Simulation summary

K2TeS2 (space group Cmc21) / r²SCAN+rVV10 / formation energy -0.98 eV per atom